Computed values

We ran DFT (PBE) on TiZrO<sub>4</sub> (Cmmm) (+0.75% axial strain in the [001] direction) and found that its lowest zone-center optical phonon frequency (negative if imaginary) is -222.8 1/cm.